Formula  System  Method  Remark  Result
acetylacetone (enol) adsorbed on α-cristobalite SiO2(101) with 2.4 OSiMe3 and 2.4 OH per nm²  non-dissociative adsorption, θ = 0.61 nm⁻²  r2SCAN+rVV10  distant slab atoms move, so it may depend on the cell's size; one of several forms of this termination; at best metastable, as a reacted form is lower in r2SCAN+rVV10  surface deformation energy 0.22 eV; deformation energy of the adsorbate 0.02 eV; interaction energy (E_int) of the distorted fragments, adsorbate and surface -1.00 eV; nonlocal dispersion component of E_ads -0.40 eV
MeOH adsorbed on fluorinated α-Al2O3(0001), with 15.3 bridging F per nm²  coverage 0.73 per nm², intact  r2SCAN+rVV10  -  surface deformation energy 0.03 eV; deformation energy of the adsorbate 0.00 eV; interaction energy (E_int) of the distorted fragments, adsorbate and surface -0.28 eV; nonlocal dispersion component of E_ads -0.13 eV; change in zero-point energy upon adsorption 0.03 eV; harmonic wavenumber of the highest-frequency adsorbate mode 3816 cm-1
CF2 adsorbed on chlorinated monoclinic HfO2(-111), with 2.3 terminal Cl and 6.9 bridging Cl per nm²  coverage 0.76 per nm², intact  r2SCAN+rVV10  at best metastable, as a reacted form is lower in r2SCAN+rVV10  surface deformation energy 0.59 eV; deformation energy of the adsorbate 0.02 eV; interaction energy (E_int) of the distorted fragments, adsorbate and surface -1.06 eV; nonlocal dispersion component of E_ads -0.22 eV; change in zero-point energy upon adsorption 0.09 eV; harmonic wavenumber of the highest-frequency adsorbate mode 1259 cm-1
C₂H₄ on Si(111) terminated by one CH₃ group per surface Si atom  non-dissociative adsorption, θ = 0.87 nm⁻²  r2SCAN+rVV10  at best metastable, as a reacted form is lower in r2SCAN+rVV10  surface deformation energy 0.00 eV; deformation energy of the adsorbate 0.00 eV; interaction energy (E_int) of the distorted fragments, adsorbate and surface -0.16 eV; nonlocal dispersion component of E_ads -0.10 eV; change in zero-point energy upon adsorption 0.02 eV; harmonic wavenumber of the highest-frequency adsorbate mode 3218 cm-1